Calculated properties

hybrid DFT (HSE06) run on C9H15NO3 [P21] finished: computed lowest direct bandgap = 5.97 eV, bandgap calculated with spin–orbit coupling (SOC) = 5.93 eV
hybrid DFT (HSE06) run on LaSnOTe2 [P4/nmm] finished: computed band-gap energy = 0.00 eV